DFT results

formula; space group; system; method; result
L12 TaIr3; Pm-3m; -; r2SCAN; "DOS within ~0.2 eV of EF 0.309 states/eV per atom; mean Fermi velocity ⟨vF⟩ 6.641 10⁵ m/s"
orthorhombic CrNb2CN2; Immm; +2.4% biaxial strain in the (001) plane; PBEsol; "DOS within ~0.2 eV of EF 0.531 states/eV per atom; spin polarization near the Fermi level 15.59 %; maximum local spin moment 1.905 μB; elastic strain energy 20.48 meV/atom; direction-averaged in-plane stress σip (positive for tension) 13.24 GPa"
orthorhombic SrHf7; Pmm2; -; MS2; DOS within ~0.2 eV of EF 0.829 states/eV per atom
CrTe2; -; sheet; LDA; "DOS within ~0.2 eV of EF 0.750 states/eV per atom; spin polarization near the Fermi level 73.57 %; maximum local spin moment 2.491 μB"
body-centered tetragonal indium metal; -; -; PBE; "DOS within ~0.2 eV of EF 0.464 states/eV per atom; mean Fermi velocity ⟨vF⟩ 14.34 10⁵ m/s"
WSiC2; P3m1; -; r2SCAN; DOS within ~0.2 eV of EF 0.381 states/eV per atom
trigonal Pb5C4Ge; P3m1; -; WC; DOS within ~0.2 eV of EF 0.229 states/eV per atom
orthorhombic PtCoGeSi; Pmc21; -; r2SCAN; DOS within ~0.2 eV of EF 0.196 states/eV per atom
cubic Au3Al; Pm-3m; on the lattice of Au3Mg; PBEsol; "DOS within ~0.2 eV of EF 0.328 states/eV per atom; mean Fermi velocity ⟨vF⟩ 10.79 10⁵ m/s; Voigt–Reuss–Hill shear modulus 21.09 GPa; Young's modulus (Voigt–Reuss–Hill average) 60.22 GPa; elastic stiffness constant C11 158.7 GPa; elastic stiffness constant C12 128.9 GPa"
trigonal WTiS3Se; P3m1; -; r2SCAN+rVV10; DOS within ~0.2 eV of EF 0.261 states/eV per atom
orthorhombic YHf2Zr; Pmm2; -; PBE; "DOS within ~0.2 eV of EF 0.843 states/eV per atom; mean Fermi velocity ⟨vF⟩ 2.747 10⁵ m/s"
monoclinic Na6ZnSb2; C2/m; -; PBEsol; DOS within ~0.2 eV of EF 0.246 states/eV per atom